Computed values

Task: estimate the one-shot HSE06 on r2SCAN+rVV10 orbitals and geometries result for a free-standing (-111) slab of monoclinic (P21/c) HfO2 with 6 cation layers (bare, doped with 2 Nd for Hf and 1 O vacancy per 44 Å² cell, dopants in the second cation layer) (remark: not checked against measurements; includes a move of the O vacancy to the surface).
Answer: Nd solution energy with hexagonal Nd2O3 as source and monoclinic HfO2 as sink 0.444 eV per Nd

Q: What does transition-state theory on HSE06-D3(BJ)//r2SCAN+rVV10 give for the reaction Al-O-H* + GaMe3 → Al-O-GaMe2* + CH4 (next cycle's ligand exchange; following O-H* + AlMe3 → O-AlMe2* + CH4 and then O-AlMe2* + H2O → O-AlMe(OH)* + CH4 and then O-AlMe(OH)* + H2O → O-Al(OH)2* + CH4; the grafted Al is bonded to one O and one OH of the surface) on α-cristobalite SiO2(101) with 4.9 single silanols per nm² (1.63 nm² cell) (remark: r2SCAN+rVV10 missed its lab check on barriers; the reference surface relaxed to a lower form; the starting fragment isn't quite the equation's)?
A: The decadic logarithm of the rate of passage over the barrier (s⁻¹ per empty site) starting from gas at 1 Torr and 400 °C is 4.2, the log10 of the rate constant (s⁻¹) for reaction from the adsorbed state at 100 °C is 7.0, the log10 of the rate constant (s⁻¹) for reaction from the adsorbed state at 200 °C is 8.4, the log10 of the rate constant (s⁻¹) for reaction from the adsorbed state at 300 °C is 9.3 and the log10 of the rate constant (s⁻¹) for reaction from the adsorbed state at 400 °C is 10.0.

Q: What does r2SCAN+rVV10 give for one Kr atom in amorphous phase of HfAl2O5 (at one cell's bottleneck, in a ring of 4 Al, 2 Hf and 6 O atoms, centred 1.14 Å from the nearest atom of the undisturbed glass, closest contact Kr to O 2.47 Å, at the transition state) (remark: a learned potential made the glass; bonds of the glass change; one of the path's saddles is unconfirmed, so the barrier may be too low; a lower path may be missing)?
A: The maximum guest harmonic frequency in the frozen-host approximation is 250 cm-1 and the 2nd highest guest harmonic frequency in the frozen-host approximation is 170 cm-1.

Task: estimate the r²SCAN result for a Ga atom (bonded to 4 O; 3.97 Å from the defect) at an O vacancy holding one H (charge +1; as H on metal; the missing O was bonded to 3 Ga and 1 Zn; nearest metals Ga at 1.7 Å, Ga at 2.1 Å, Ga at 2.3 Å, Zn at 2.8 Å and Ga at 3.5 Å) in amorphous ternary oxide containing gallium and zinc in a mole ratio of 5 to 1 (remark: not checked against measurements; a learned potential made the glass; without the cell's charged background, about 0.2 eV higher per unit of positive charge; with the core hole its sign may differ).
Answer: initial-state Ga 1s core-level binding energy shift relative to the Ga average in the defect-free film -0.07 eV and initial-state Ga 1s core-level binding energy shift relative to the same atom in the defect-free structure 0.16 eV

Task: estimate the rev-vdW-DF2 result for the splitting of surface-bound SiI3CH3 into surface-bound SiI2CH3 and one iodine adatom on the silicon/titanium-terminated (131) face of C54 TiSi2 (a-axis shortest, c-axis longest) (remark: not checked against measurements; an adsorbate has partly split).
Answer: reaction energy for separately adsorbed reactants and products -1.17 eV

Q: What does r²SCAN give for diffusion of the pair of substitutional P and a vacancy on Al sites in bulk CsCl-type RhAl (remark: not checked against measurements)?
A: The migration energy barrier is 2.43 eV.

Q: What does r2SCAN+rVV10 give for the reaction O-H* + Si2Cl6 → O-Si(SiCl3)Cl2* + HCl (first ligand exchange; SiCl3 = trichlorosilyl) on amorphous HfO2 with 6.7 OH per nm² (1.19 nm² cell) (remark: not checked against measurements; one patch of a glass that a learned potential made)?
A: The reactant adsorption energy (negative if bound) is -1.75 eV and the reaction energy ΔE at the best site sampled, with reactants and products at infinite separation is -1.13 eV.

Q: What does r2SCAN+rVV10 give for a wurtzite Al0.67Sc0.33N(0001) thin-film capacitor with its top and bottom Mo(110) electrodes shorted together (8 cation planes thick, ordered alloy with zigzag chains of the rarer cation, bcc Mo strained to fit the film, single domain, with Ti in place of the metal of the electrode's first plane at its top interface, at the top electrode) (remark: this method missed its lab check; an interface reacted; includes any change in the interface's bonding)?
A: The ΔΦB for electrons (P away from electrode − P toward electrode) is -0.37 eV and the λ_eff of the electrode/film interface is -0.015 Å.

Task: estimate the PBE0-D3(BJ)/SMD//B3LYP-D4 result for NH3-mediated hydrolytic Ge–Ge scission of GeH2(OH)-GeH3, a cluster model for germanium, in water (3 further explicit waters, etchant at 1 mol/L, an alternative to the lowest path found, direct path with no adduct) (remark: this method missed its lab check; ωB97M-V's barriers for Ge and SiGe are far above those from measured etch rates).
Answer: largest free energy barrier at 25 °C measured from the reactants or any preceding minimum 107.3 kJ mol⁻¹

Task: estimate the RPBE result for oxygen diffusion along the Σ5 (210)[001] symmetric tilt grain boundary in fcc copper (remark: the same calculation in r2SCAN missed its lab check).
Answer: interstitial O Em ∥ [001] 0.29 eV and interstitial O Em ∥ [1-20] 0.61 eV

Q: What does r2SCAN+rVV10 give for NH2/NH3-terminated AlN(0001) (3:1, one ligand on every top Al) after HCl adsorption at 6.0 nm⁻² (1.00 nm² cell) (remark: the polar slab has an unscreened field)?
A: The valence band maximum of the slab's upper half relative to vacuum is -6.01 eV.

Q: What does r2SCAN+rVV10//rev-vdW-DF2 give for HF adsorbed on Al/Ir-terminated IrAl(110) precovered with 11.7 F per nm² (1.02 nm² cell) (remark: the same calculation in rev-vdW-DF2 missed its lab check on clean surfaces; the surface itself rearranges; the layer rearranges into a lower form than its reference; may include a further rebuilding of the surface)?
A: The chemisorption or physisorption energy (negative if bound) is -0.78 eV and the ΔE_ads relative to the clean surface (positive = weaker adsorption) is -0.47 eV.

Q: What does PBEsol give for Rh at the Cu(111)/β-Si3N4(0001) coincidence interface (one solute atom per 0.50 nm², matched at 9:1 surface cells, rotated by 0°, Si3N4 strained by -0.3% and -0.3%) (remark: not checked against measurements; an idealized interface, with no sites tried inside the Si3N4)?
A: The segregation energy at the preferred site with respect to the substitutional position in bulk Cu (negative = exothermic) is -0.30 eV.

Task: estimate the PBEsol on r2SCAN geometries result for Sb substituted at the Ru position in non-crystalline Ru80P20 (mean over sites) (remark: not checked against measurements; a learned potential made the glass; sites were chosen for an easy hop of the host's atom).
Answer: Eb(solute–V_Ru), neighbouring pair, positive for attraction 0.63 eV

Task: estimate the HSE06 ΔSCF on r2SCAN+rVV10 geometries result for an S atom (bonded to H and C, and to Zr of the surface; donating an H bond to O) of intact adsorbed MeSH on clean monoclinic ZrO2(-111) slab (coverage 0.75 per nm²) (remark: its lab check passed, but had no case like this; at best metastable, as a reacted form is lower).
Answer: binding energy Eb of the sulfur 2p3/2 level with respect to the vacuum level of the surface without adsorbates (calibrated to one measured line) 168.62 eV

Q: What does PBEsol on rescaled r2SCAN geometries give for a free-standing 1.09 nm thick (111) film of Al2Sc (Fd-3m) (9 atomic layers, both faces Al-terminated and cut 1.64 Å above the next Sc layer, 300 K, current along [1-21]) (remark: not checked against measurements)?
A: The ballistic electrical conductance per unit transverse length is 7.50 G₀/nm, the ballistic electrical conductance divided by cross-section area is 0.535 ×10¹⁵ S/m², the ballistic conductance per unit area relative to bulk is 0.978 and the conductivity ratio σ/σ_bulk assuming equal, constant relaxation times is 0.952.

Task: estimate the r2SCAN-D4/SMD//B3LYP-D4 result for the reaction in which H2O2 in water oxidizes the gallium–phosphorus bond of the GaP model cluster Ga(OH)2(H2O)-PH2 (1 further explicit water, etchant at 1 mol/L, multistep oxidation) (remark: this method missed its lab check; B3LYP-D4 and ωB97M-V disagree, so the saddle may be misplaced; the metal has fewer neighbors than in many solids, so may react far more easily than its film; the metal may hold too few waters; ωB97M-V's barriers on metals are below measured ones).
Answer: largest free energy barrier at 25 °C measured from the reactants or any preceding minimum 59.1 kJ mol⁻¹ and log10 of the reaction rate per bond in 1/s from the Eyring equation at 25 °C with 1 M etchant 2.4

Task: estimate the r2SCAN on HSE06 geometries result for the beryllium-germanium pair (Be_C–Ge_C) in cubic diamond (C) (charge -1, spin 1/2, about C3v symmetry, nucleus: Ge with 3 C at 1.80 Å and 1 Be at 1.88 Å, part of the defect and with the most spin).
Answer: e²qQ/h of ⁷³Ge 11.4 MHz and spin density integrated over the atom's Voronoi cell 0.270 electrons

Task: estimate the HSE06 result for P on Si's site with added H near the interface of nitrided SiO2 on the polar faces of 4H-SiC (3.3 Å into the 4H-SiC from interface 1, the Si face, (0001), of 4H-SiC against nitrided SiO2) (remark: one site in one model; this method missed its lab check).
Answer: isotropic P-31 HFC of the atom with the most spin, q = +1 807.6 MHz

Q: What does HSE06 give for the gallium-hydrogen pair (Ga_Hf–H_i) in ordered Hf0.5Zr0.5O2 (Pc) (polar orthorhombic phase, Hf and Zr in alternate (001) planes, charge -1, spin 1/2, about C1 symmetry, nucleus: H with 1 O at 1.02 Å, 1 Ga at 1.90 Å and 1 Hf at 2.56 Å, part of the defect, 1.9 Å from the atom with the most spin) (remark: this charge is never the stable one)?
A: The A_iso(¹H) is 42.5 MHz, the axial component b of the ¹H hyperfine tensor (with A∥ = a + 2b) is 30.7 MHz, the spin density integrated over the atom's Voronoi cell is 0.235 electrons, the Ns↑ − Ns↓ in the atom's PAW sphere is 0.013 electrons and the site-projected net spin of p character (PAW sphere) is 0.020 electrons.

Q: What does HISS give for the nitrogen-vacancy pair (N_O–V_Ga) in beta-Ga2O3 (C2/m) (on the Ga site with 4 O neighbours at a mean 1.84 Å and the O site with 3 Ga neighbours at a mean 1.91 Å, net spin 1 μB at charge +3 and 0 μB at charge +2, in a metastable form at charge +2) (remark: one charge is never the lowest (negative U); the same atoms are lower as another defect; it has rearranged away from the named sites; the host also self-traps holes; such values missed their lab check)?
A: The Eem^vert (h⁺ capture, initial q = +2) is 0.54 eV and the vertical photoionization energy for hole emission from charge state +3 is 4.76 eV.

Q: What does RPBE give for diffusion of the interstitial N along the coincidence interface of Al3Sc(111) with Si-terminated 3C-SiC(111) (matched at 4:13 surface cells, rotated by 13.9°, SiC strained by 4.1% and 4.1%) (remark: the same calculation in r2SCAN missed its lab check; an idealized interface)?
A: The diffusion barrier along [10-1] is 2.13 eV, the diffusion barrier along [-12-1] is 2.13 eV, the lowest activation energy for migration along the boundary minus that in the bulk is 1.23 eV and the migration barrier in the easiest direction minus the bulk's, plus the segregation energy is -0.38 eV.

Task: estimate the optB86b-vdW on r2SCAN geometries result for lithium diffusion by exchange with a vacancy in SiTi (Pnma) (on Si's site, paired with a vacancy of Si, axes b < c < a) (remark: the same calculation in r2SCAN missed its lab check).
Answer: Q at fixed vacancy concentration 2.34 eV

Q: What does LDA on r2SCAN+rVV10 geometries give for a short-circuited TiN(111)/Hf0.5Zr0.5O2(001)/TiN(111) capacitor with a polar Pca2_1 film and N-terminated electrodes (8 cation planes thick, ordered alloy, rock-salt TiN strained to fit the film, abrupt single-domain model, polarization counted from cubic fluorite, with 1/2 H added for each outermost cation at its top interface, at the bottom electrode) (remark: the same calculation in r2SCAN+rVV10 missed its lab check; an electrode reconstructed; includes any change in the interface's bonding)?
A: The ΔΦB for electrons (P away from electrode − P toward electrode) is -1.58 eV.